Simulation summary

We ran r2SCAN meta-GGA on the fluorine–vacancy complex (F$_\text{O}$–Va$_\text{Ga}$) in monoclinic gallium sesquioxide (on the Ga site with 4 O neighbours at a mean 1.84 Å and the O site with 3 Ga neighbours at a mean 1.91 Å, net spin 2 μB at charge 0 and 1 μB at charge -1) (remark: the host also self-traps holes; from an extrapolated curve; such barriers missed their lab check, and real ones can be far lower) and found that its classical barrier to hole trapping by the defect in charge state -1, from configuration-coordinate curves is 0.02 eV and its ΔE$_b$ for h⁺ capture (Marcus), initial charge state -1 is 0.05 eV.
We ran HSE06 hybrid DFT on interstitial Si in Al7BN8 [Cm] (an ordered alloy) (remark: a lower state may be missing; the guest may have taken a host atom's site; this method missed its lab check) and found that its most positive thermodynamically stable charge state is 4 e.
When the band of the torsion of OH bonded to Ga (mixed with the skeletal bend at Mo bonded to Cl and three O; the 3rd highest in wavenumber of 3 such; one mode per cell) at the reacting site after the step O-H* + MoO2Cl2 → O-MoO2Cl* + HCl on GaAs(110), with one OH on each top Ga and one H on each top As (1.4 nm² cell) is calculated with rev-vdW-DF2 (remark: not checked against measurements; the product may have lower forms; less sure, as it couples to atoms that were held), the I$_{IR}$ per cell (E ⊥ surface) is 0.2 km/mol.
When an O atom (bonded to 3 In and 1 Zn; 2.42 Å from the defect) at an O vacancy holding two H (charge +2; as one H on metal and a hydroxyl; the missing O was bonded to 3 In; nearest metals In at 1.9 Å, In at 2.2 Å, In at 2.7 Å, In at 3.1 Å and In at 3.3 Å) in amorphous InZnO_x (In/Zn = 5/1) is calculated with r2SCAN meta-GGA (remark: not checked against measurements; a learned potential made the glass; without the cell's charged background, about 0.2 eV higher per unit of positive charge; with the core hole its sign may differ), the initial-state O 1s core-level shift (CLS) from the mean O binding energy in the defect-free film is 0.44 eV and the initial-state contribution to the O 1s binding energy shift, referenced to the same atom with no defect present is -0.01 eV.